With TASK, we obtain for oxygen vacancy with incorporated nitrogen near the interface between amorphous HfO2 and the amorphous SiO2 beneath it (2.0 angstroms inside the HfO2 (amorphous) from interface 1) (remark: one site in one model; the glass itself may hold the carrier; includes a wider rearrangement of the stack; the same calculation in HSE06 missed its lab check) a transition level above valence band of amorphous HfO2 (+3/-1) of 0.77 eV.